[r2SCAN] MgIrCuGa (F-43m): formation energy per atom = -0.31 eV atom⁻¹
[PBEsol+SOC] VPt2S6 (C2/m): largest atomic spin magnetic moment = 1.068 μ_B, maximum absolute m_orb over all atomic sites = 0.036 μ_B
[r2SCAN] AgMg2GaO4 (I-42m): directionally averaged hole effective mass (harmonic mean) = 2.317 m₀
[PBEsol] Cu2CdGeSe2S2 (P1): V/N = 21.0 Å3/atom
[PBEsol] MnSe (I-4m2): highest zone-center phonon frequency of the computed cell = 231.7 cm^-1, largest atomic spin magnetic moment = 3.905 μ_B
[SCAN] MgAgCu2 (P4/mmm), cell parameters taken from MgRhCu2: DOS within ~0.2 eV of EF = 0.278 states/eV per atom, average vF = 10.50 10⁵ m/s
[r2SCAN] CaPbCdO2Cl2 (Cm) (remark: doubtful): electron effective mass m* = 0.91 m₀
[PBEsol] SrMg2PAs (P3m1): formation energy per atom = -0.96 eV atom⁻¹
[r2SCAN+SOC] LaCu2Ga3 (P6/mmm), -0.8% isotropic strain within the (10-10) plane: theoretical band-gap energy = 0.00 eV
[r2SCAN] ZrPtAl (P6_3/mmc) (remark: without LO-TO splitting): highest Γ-point phonon frequency = 326 cm^-1
[r2SCAN] Ti2CAs (R3m): formation energy per atom = -0.99 eV atom⁻¹
[PBEsol] In6As5Sb (P3m1): modulus of rigidity (Hill average) = 23.72 GPa, Young's modulus (Voigt–Reuss–Hill average) = 61.86 GPa, elastic constant C11 = 85.59 GPa, elastic constant C12 = 40.26 GPa, elastic constant C13 = 29.59 GPa, elastic constant C33 = 103.3 GPa